Computed values

| compound | space group | functional | magnetic moment [μB/atom] |
|---|---|---|---|
| BaScN3 | Cmme | r2SCAN+rVV10 | 0.00 |
| Pb₁₆PdZr₁₅O₄₈ (lead palladium zirconium oxide) | #146 | HSE06 hybrid DFT | 0.00 |
| LuYO₃ (lutetium yttrium oxide) | #194 | r2SCAN meta-GGA | 0.00 |
| Cu2HgSnSe2S2 | C2 | HSE06 hybrid DFT | 0.00 |